Calculated properties

Q: What does r2SCAN+rVV10 give for the band of the rock of CH3 bonded to C (mixed with the N-C stretch of CH2 bonded to C and N; C-C stretch of CH3 bonded to C; the 3rd highest in wavenumber of 4 such; one mode per cell) at the reacting site after the step O-H* + Hf(NEtMe)4 → O-Hf(NEtMe)3* + HNEtMe on a-SiO2 with 4.1 surface OH sites per nm² (1.5 nm² cell) (remark: not checked against measurements; one small patch, and a learned potential made the glass; the product may have lower forms)?
A: The out-of-plane IR intensity per cell is 3.8 km/mol.